| crystal | space group | system | method | remark | result |
|---|---|---|---|---|---|
| Ba3STe2 | I4/mmm | - | HSE | - | theoretical band-gap energy 2.33 eV |
| BaGa4Zn3 | P4/mmm, #123 | - | r²SCAN | - | average volume per atom 20.2 Å3/atom |
| LaCS | C2/m, #12 | - | GGA-PBEsol | - | highest phonon frequency at q = 0 for the cell used in the calculation 1814 cm-1 |
| BeZn3Te4 | P-4m2, #115 | - | GGA-PBEsol | doubtful: two programs disagree under PBEsol | optical birefringence (extraordinary minus ordinary) 0.001 |
| MgPb2Sn2S5 | Imm2, #44 | - | TM | - | E_f -0.70 eV per atom |
| Mg2Pt | I4/mcm, #140 | - | WC | doubtful | mean density of states in a window of roughly ±0.2 eV centred on EF 0.235 states/eV per atom |
| Sr2TaNbF14 | Pm | +0.75% biaxial strain in the (001) plane | r²SCAN | - | ΔE vs. the undeformed cell 0.454 meV per atom; half-trace of the in-plane stress tensor (compression negative) 0.743 GPa |
| Al6AsN5 | P31m, #157 | - | r²SCAN | - | E_f -1.33 eV per atom |
| Hf2H4SeS3 | Cm | - | TASK | doubtful | electron effective mass m* 0.67 m0 |
| MgBe2Zn2Se5 | R3m, #160 | - | GGA-PBEsol | - | static εr 8.9 |
| Sc3In3GaN7 | R3m, #160 | - | r²SCAN | - | E_f -0.90 eV per atom |
| ZnAl4P4S | R3m | - | r²SCAN | without LO-TO splitting | maximum zone-center phonon frequency (no LO-TO splitting) 483 cm-1 |